The (010) surface of NaBi₂NbO₆ (space group No. 14) (12.1 Å thick) was studied in r2SCAN meta-GGA, where its conduction band minimum below the vacuum level equals 2.94 eV. The neutral O vacancy in RhPdO₂ (space group No. 166) (28-atom cell, μi = μi(pure element)) was studied in r2SCAN meta-GGA, where its formation enthalpy equals 2.93 eV. Bi incorporated on the Ti sublattice in SnB₂TiO₆ (space group No. 148) (1 in every 4 substituted) was studied in PET-OMat-S (machine-learned potential) (remark: doubtful: the cells may differ in a second way, such as a distortion that only some of them made, so their differences needn't come from the stated change), where its substitution energy E_sub equals 6.06 eV. Hg incorporated on the In sublattice in InS (space group No. 58) (1 in every 16 substituted) was studied in r2SCAN meta-GGA, where its substitution energy E_sub equals 2.00 eV. Within DFT (PBEsol), Be incorporated on the Ga sublattice in GaSb (1 in every 16 substituted) (remark: doubtful) is found to have a substitution energy E_sub of 0.44 eV. Within HSE06 hybrid DFT, the (100) surface of Ta₅Pt (space group No. 12) (19.3 Å thick) (remark: doubtful: it includes the strain energy of another functional's geometry) is found to have a specific surface energy of 3.72 J m⁻². Within HSE12s, a neutral Hf vacancy in HfFe4Pt (space group F-43m) (24-atom cell) is found to have a near-Fermi-level density of states (DOS, window half-width ≈ 0.4 eV) of 0.481 states/eV per atom, a spin polarisation in the vicinity of the Fermi level of -25.11 % and a largest local spin magnetic moment μ_spin of 3.285 μB. Within r2SCAN meta-GGA, the (110) surface of BaCu₄P₂ (space group No. 12) (7.6 Å thick) is found to have a ⟨dNN⟩ of 2.373 Å, an extent of the slab's atomic coordinates along the surface normal of 6.635 Å and a separation of the closest pair of atoms of 2.188 Å.